We ran r2SCAN on the Arᵢ defect in YAG (yttrium aluminium garnet) (remark: the guest may have taken a host atom's site; this charge state isn't settled) and found that its distance from the Ar atom to its nearest neighbour, Al (charge +3) is 2.52 Å.